DFT results

With PBE0-D3(BJ)//ωB97X-D3(BJ), we obtain for the post-abstraction complex for WOCl4 + GeH3 → WOCl3 + GeH3Cl (gas phase) (spin multiplicity 2) (remark: not checked against measurements; strong spin-orbit coupling is left out) a relative enthalpy ΔH at 298 K (isolated reactants taken as zero) of -166.8 kJ mol⁻¹.

With HSE, we obtain for terbium-doped ZrO2, monoclinic P21/c polymorph, 12.5% cation-site substitution, 3.12% of O sites vacant as compensation (0 GPa, Zr28Tb4O62 quasirandom supercell, single configuration) (remark: not checked against measurements) a shortest lattice parameter of the pseudocubic cell of 5.197 Å, an intermediate axis length of the pseudocubic unit cell of 5.229 Å and a longest edge of the pseudocubic cell of 5.350 Å.

With PBE0-D3(BJ)/SMD//B3LYP-D4 with no outer waters and a literature proton hydration energy, we obtain for the deprotonation of [Pd(C3H2O4)(H2O)2] to [Pd(C3H2O4)(OH)(H2O)]⁻ and H⁺ in aqueous solution (ligand, in any protonation state: malonate) (remark: the same calculation in ωB97M-V/SMD missed its lab check; the method's mean absolute error on like measurements is 4.1 log units) a −log Ka at 25 °C of 6.7.

Calculations on cyclo[CH2CH2CHCHCH2CHCHCH]* + * → cyclo[CH2CH2CHCHCHCHCHCH]* + H* on Al/Cu-terminated CuAl(001) of the η2 phase, Miller indices referred to axes with b < c < a with r²SCAN+rVV10//rev-vdW-DF2 (remark: the same calculation in rev-vdW-DF2 missed its lab check) yield a barrier height from the adsorbed reactant to the transition state of 0.84 eV.

Calculations on O diffusion along the (21-31) twin boundary in hcp Ru with r²SCAN (remark: this method missed its lab check) yield an energy of substitutional O relative to the lowest-energy O configuration there of 0.59 eV and a relative energy of interstitial O, referenced to the most stable O state there of 0.00 eV.

Calculations on antipolar orthorhombic (Pbca) ZrO2 with Ca on 6.25% of the cation sites and compensating vacancies on 3.12% of the O sites (clamped to the polar phase's (001) plane at +2% biaxial strain, in its own lowest orientation, one quasi-random Zr30Ca2O62 cell) with HSE06 on r²SCAN+rVV10 geometries (remark: not checked against measurements; the polar phase is strongly distorted) yield a top of the occupied states relative to that of the polar orthorhombic Pca2_1 film, anion-aligned of -0.13 eV and a conduction-band offset relative to the polar Pca21 film (anion-aligned) of -0.27 eV.

With GGA-PBEsol, we obtain for a single Mg adatom on Mo(100) (remark: the same calculation in r2SCAN+rVV10 missed its lab check on metal adatoms) an adsorption energy relative to the free atom (negative = bound) of -2.420 eV.

Calculations on an ordered monolayer of the carboxylic acid C7H6O2 (R-COOH → RCOO* + ½ H2, R = phenyl) on pristine Ta(110) (5.21 × 10¹⁴ molecules/cm², 2 per cell) with BEEF-vdW on rev-vdW-DF2 geometries (remark: this kind of calculation missed its lab check; such changes were mostly too negative; a carboxylate has bent over, and binds through its carbon too) yield a WF shift vs. uncoated substrate of -1.18 eV.

Calculations on the reaction S(g) → S(surface) on S adsorbed on clean Ag(111), coverage 3.5 nm⁻² (surface area of 0.86 nm² per cell) with rev-vdW-DF2//r²SCAN+rVV10 (remark: r2SCAN+rVV10 missed its lab check) yield an average reaction energy from zero to this coverage of -3.69 eV.

With ωB97X-D3(BJ), we obtain for the proton-transfer transition state of the gas-phase ligand exchange ZrF4 + CH3CH(CH3)OH → Zr(CH3CH(CH3)O)F3 + HF (along the singlet reaction coordinate) a length of the developing hydrogen–fluorine bond of 1.07 Å and a forming-bond H-F Mayer BO of 0.61.

With HSE, we obtain for Fe on Ga's site next to Sc on Ga's site in wurtzite GaN (space group P63mc) (charge 0, spin 5/2, about C1 symmetry, nucleus: Ga with 4 N at 1.94 to 1.96 Å, 3.2 Å from the atom with the most spin) a nuclear quadrupole coupling constant (NQCC) of gallium-69 of -5.04 MHz, an asymmetry parameter η of 0.87, a ∫(ρ↑ − ρ↓) dV over the atom's Voronoi cell of 0.010 electrons, an atomic s spin population ρs (PAW sphere) of 0.002 electrons, a p-orbital spin population in the atom's PAW sphere of 0.006 electrons and an integrated d spin density inside the atomic PAW sphere of 0.004 electrons.

With optB88-vdW on rev-vdW-DF2 geometries, we obtain for an ordered monolayer of the sulfonic acid C8H18O3S (R-SO3H → RSO3* + ½ H2, R = octyl) on pristine Ni(111) (4.81 × 10¹⁴ molecules/cm², 1 per cell) (remark: not checked against measurements) a monolayer formation energy per molecule from the uncoated substrate and the vapor (negative values favorable) of -2.09 eV.